We ran LDA on SnGe3SSe3 in Pm (at 4 GPa) (remark: doubtful: the gap is so narrow that the bands may be inverted) and found that its reciprocal of the direction-averaged inverse hole effective mass is 0.233 m_0.
When N$_2$ScY in No. 123 (applied [001]–[110] shear of +1.8%) is calculated with PBE (remark: without LO-TO splitting), the highest phonon wavenumber at q = 0 (without LO–TO splitting) is 512 1/cm.
When CuLa$_2$S$_4$ in No. 139 is calculated with PBEsol, the E$_{form}$ is -1.6 eV per atom.
We ran r2SCAN on I$_6$K$_2$LiSb in No. 225 and found that its reciprocal of the direction-averaged inverse hole effective mass is 0.842 m_0.
When GaInO$_6$Y$_2$ in No. 187 is calculated with r2SCAN, the electron effective mass m* is 0.40 m_0.
We ran GFN1-xTB (tight binding) on BiTe in P-3m1 (+1.2% biaxial strain in the (0001) plane) and found that its energy difference ΔE with respect to the unstrained lattice is 1.381 meV per atom and its mean in-plane stress (negative in compression) is 0.584 GPa.
When O$_5$STi in No. 62 is calculated with r2SCAN (remark: doubtful), the electron effective mass m* is 1.13 m_0.
When PbSSnTe in No. 31 ((010) plane strained biaxially by -2%) is calculated with r2SCAN+rVV10 (remark: doubtful: so small a gap may close between the k-points), the calculated energy band gap is 0.0 eV.
When perovskite O$_3$SrV (under 12 GPa pressure) is calculated with PBE+U (remark: doubtful), the magnetic moment is 0.2 Bohr magnetons per atom.
When Fe$_3$N$_4$ in No. 227 (lattice parameters set to Fe$_3$O$_4$ values) is calculated with AM05+U, the calculated energy band gap is 0.0 eV.
When AlInN$_3$Sc in No. 156 ((0001) plane strained biaxially by -0.5%) is calculated with r2SCANh, the calculated direct gap E$_g$,dir is 3.425 eV.
We ran EAM (force field) on FeNi$_5$Pt$_2$ in No. 123 ((001) plane strained biaxially by -0.75%) and found that its energy difference ΔE with respect to the unstrained lattice is 0.728 meV per atom and its mean in-plane stress (negative in compression) is -1.357 GPa.